Simulation summary

Crystal  System  Theory  Remark  Result
bare (0001) face of ruthenium  reaction Hf(NMe2)4 → C8H23HfN4* + H* (by C-H scission; Hf(NMe2)4 = tetrakis(dimethylamido)hafnium) at a full inhibitor layer of CF3COOH (bound by CF3COOH → C2O2F3* + ½ H2; 6.3 per nm²), less one molecule per cell,, lateral cell area: 1.57 nm²  rev-vdW-DF2//r2SCAN+rVV10  not checked against measurements  apparent activation energy relative to the separated reactants 0.64 eV; transition-state energy difference between the inhibited and uninhibited surfaces (inhibited − uninhibited, each at its best site) 3.47 eV; ΔE, separated reactants → adsorbed products -0.63 eV
bare Mo(110)  reaction MoO2Br2 → MoO2Br* + Br* at a full inhibitor layer of acetylacetone (enol) (bound by Hacac → C5H7O2* + ½ H2; 3.3 per nm²), 1.54 nm² cell  rev-vdW-DF2//r2SCAN+rVV10  not checked against measurements; from a constrained structure, not a true saddle; the inhibitors move aside, over an unknown barrier; the top may be a constrained point on the way into the layer  apparent activation energy relative to the separated reactants 1.54 eV
a-MgSiO3  reaction Si-O + H2O → Si-OH + H-O of one molecule with one Si-O bond, attack on Si in one SiO4 unit, breaking a representative 1.61 Å bond to O with 1 Si and 3 Mg neighbors at 82°, 99° and 113° to that bond  rev-vdW-DF2 on r2SCAN+rVV10 geometries  barely checked against measurements; a learned potential made the glass; other bonds change too; probably about 0.2 eV too low, to judge by coupled cluster on molecules; the search is unsure in glasses with a metal; the attacked bond doesn't fully break  transition state energy E_TS (referenced to the free gas and pristine glass) 1.51 eV
amorphous SiO2 with 4.1 OH per nm²  reaction [C6H4N3]* + Mo(CO)6 → [C6H4N3]Mo(CO)5* + CO at a full inhibitor layer of benzotriazole (bound by benzotriazole + OH* → C6H4N3* + H2O; 2.1 per nm²), 1.45 nm² cell  HSE06-D3(BJ)//r2SCAN+rVV10  not checked against measurements; an unconfirmed saddle; one patch of a glass that a learned potential made; the slab has a lower form  apparent activation energy relative to the separated reactants 0.81 eV; activation barrier from the adsorbed state 1.59 eV
hydroxylated monoclinic HfO2(-111) with 2.3 terminal and 2.3 bridging OH/nm²  reaction O-Hf(C5H5)(NMe2)2* + O3 → O-Hf(C5H5)(NMe2)(NMeCH2-OOOH)* (oxidant's insertion; following O-H* + HfCp(NMe2)3 → O-Hf(C5H5)(NMe2)2* + HNMe2; the grafted Hf is bonded to two O of the surface), 1.31 nm² slab cell  r2SCAN+rVV10  not checked against measurements; a barrierless path may exist; a higher saddle may lie on the way; one determinant describes ozone poorly  TS energy vs. separated reactants -0.12 eV; reverse reaction barrier 2.03 eV
bare Cu(111)  reaction Hf(NMe2)4 → C8H23HfN4* + H* (by C-H scission; Hf(NMe2)4 = tetrakis(dimethylamido)hafnium) at a full inhibitor layer of ethanol (bound by EtOH → C2H5O* + ½ H2; 4.7 per nm²), less one molecule per cell,, 1.48 nm² cell  optB88-vdW//r2SCAN+rVV10  not checked against measurements; from a constrained structure, not a true saddle; the inhibitors move aside, over an unknown barrier  apparent activation energy relative to the separated reactants 0.27 eV; activation barrier from the adsorbed state 1.27 eV
amorphous silicon oxycarbide with 9% C and no H (modelled as Si42C10O64)  reaction Si-C + HF → Si-F + H-C of one molecule with one Si-C bond, at one 1.97 Å bond picked for a low transition state, with the attacked Si bonded to 2 O and 2 C, and the leaving C to 4 Si at angles of 84°, 104° and 129° to the bond  r2SCAN+rVV10  barely checked against measurements; the glass is a bond-switching model; probably about 0.2 eV too low, to judge by coupled cluster on molecules  transition state energy E_TS (referenced to the free gas and pristine glass) 0.72 eV; E_TS − E(lowest state of the molecule beside the bond) 1.29 eV
amorphous Si3N4 with 4.3 NH2 and 4.3 NH per nm²  reaction [C5H7O2]* + Ru(dmbd)(CO)3 → [C5H7O2]Ru(dmbd)(CO)2* + CO (Ru(dmbd)(CO)3 = tricarbonyl(2,3-dimethylbutadiene)ruthenium) at a full inhibitor layer of acetylacetone (enol) (bound by Hacac + NH2* → C5H7O2* + NH3; 3.4 per nm²), 1.16 nm² cell  r2SCAN+rVV10  not checked against measurements; an unconfirmed saddle; its edge-sharing tetrahedra may be unusually reactive; one patch of a glass that a learned potential made; the slab has a lower form  apparent activation energy relative to the separated reactants 1.01 eV; activation barrier from the adsorbed state 1.60 eV
amorphous Al2O3 with 7.2 OH/nm²  reaction O-H* + AlMe2(OiPr) → O-AlMe(OiPr)* + CH4 (AlMe2(OiPr) = isopropoxodimethylaluminium) at a full inhibitor layer of (dimethylamino)trimethylsilane (bound by SiMe3(NMe2) + H* → SiC3H9* + C2H7N; 2.7 per nm²), less one molecule per cell,, lateral cell area: 1.11 nm²  ωB97M-V//r2SCAN+rVV10  not checked against measurements; one patch of a glass that a learned potential made; the slab has a lower form  apparent activation energy relative to the separated reactants -1.63 eV; activation barrier from the adsorbed state 0.80 eV; transition-state energy difference between the inhibited and uninhibited surfaces (inhibited − uninhibited, each at its best site) 0.10 eV; ΔE, separated reactants → adsorbed products -2.81 eV; energy of the separated products relative to the separated reactants -3.69 eV
clean (100) surface of TiN  reaction WF6 → WF5* + F* at a full inhibitor layer of acetylacetone (enol) (bound by Hacac → C5H7O2* + ½ H2; 3.4 per nm²), lateral cell area: 1.78 nm²  optB88-vdW//r2SCAN+rVV10  not checked against measurements  apparent activation energy relative to the separated reactants 1.07 eV; transition-state energy difference between the inhibited and uninhibited surfaces (inhibited − uninhibited, each at its best site) 3.72 eV
organosilicate glass (SiCOH) with CH3/Si = 2/3 (Si27C18O45H54 model)  reaction Si-CH3 + H2 → Si-H + CH4 of one molecule with one Si-CH3 bond, attack on Si bonded to 3 O and 1 C, cleaving one 1.84 Å bond to C that carries 3 H and 1 Si, at 110°, 111° and 112° to that bond, site chosen for low TS energy  r2SCAN+rVV10  barely checked against measurements; the glass is a bond-switching model; other bonds change too; probably about 0.2 eV too low, to judge by coupled cluster on molecules  transition state energy E_TS (referenced to the free gas and pristine glass) 2.89 eV; E_TS − E(lowest state of the molecule beside the bond) 3.00 eV
bare (110) face of tungsten  reaction HfCp(NMe2)3 → Hf(C5H5)(NMe2)2* + NMe2* (HfCp(NMe2)3 = (cyclopentadienyl)tris(dimethylamido)hafnium) at a full inhibitor layer of ethanol (bound by EtOH → C2H5O* + ½ H2; 6.7 per nm²), lateral cell area: 1.48 nm²  optB88-vdW//r2SCAN+rVV10  not checked against measurements; from a constrained structure, not a true saddle; the inhibitors move aside, over an unknown barrier  apparent activation energy relative to the separated reactants 4.47 eV; activation barrier from the adsorbed state 5.44 eV; transition-state energy difference between the inhibited and uninhibited surfaces (inhibited − uninhibited, each at its best site) 6.71 eV